BaNi4Sb2 [R-3m] by r2SCAN => dNN(Ni–Ni) 2.41 Å, nearest-neighbour bond length d(Ni–Sb) 2.50 Å, nearest-neighbour bond length d(Ba–Sb) 3.45 Å
CaTaVIr2 [I-4m2, tetragonal] by r2SCAN => EFG tensor eigenvalue Vzz for Ca 1.42 ×10²¹ V/m², Ca-site field-gradient asymmetry parameter 0.00, absolute value of the nuclear quadrupole coupling constant of calcium 1.40 MHz, highest zero-field quadrupole resonance frequency of the Ca nuclei 0.299 MHz, EFG tensor eigenvalue Vzz for Ta 25.3 ×10²¹ V/m², Ta-site field-gradient asymmetry parameter 0.00
C16H14N2O2 [P-1, triclinic] by r²SCAN+rVV10 => number of electrons in occupied 2p states per N atom 3.4, N 2p-band center vs. VBM (occupied states) -3.76 eV
AgHg2AsO4 [Pbam, orthorhombic] by HSE06 => computed smallest valence-to-conduction band separation at the same k-point 1.87 eV, computed Eg^SOC 1.88 eV, computed SOC-corrected minimum direct gap 1.88 eV